Simulation summary

a (110)-oriented SrTiO3/SrZrO3 perovskite superlattice (2 and 2 cation planes in turn, stress-free) was studied in DFT-LDA (remark: not checked against measurements), where its energy of formation from the perovskites, 0.5 SrTiO3 + 0.5 SrZrO3 equals 92.0 meV per formula unit.